Computed values

* Pb5SnZnSe7 (space group R3m): OFR2 calculated minimum direct energy gap 0.677 eV
* Ag2CaGeS2Se2 (space group Fmm2): r2SCAN calculated minimum direct energy gap 1.574 eV
* tungsten hexachloride (WCl6) (space group P-31m): DD-r2SCANH calculated minimum direct energy gap 3.152 eV
* HgZn3S4 (space group P3m1), -2% biaxial strain in the (0001) plane: GW (G0W0 from r2SCAN) calculated minimum direct energy gap 1.839 eV